We ran r²SCAN+rVV10 on C36H16N4O2 [P-1] and found that its bulk modulus B is 15 GPa.
We ran DFT (r2SCAN) on CrPd₆Au₅ [P2/m] and found that its bulk modulus B is 166 GPa.
We ran DFT (r2SCAN) on Ca₂Ni₁₂As₇ [P6̄] and found that its bulk modulus B is 143 GPa.
When BaMnSn₂Se₄ [Cmcm] is calculated with r²SCAN+rVV10, the bulk modulus B is 48 GPa.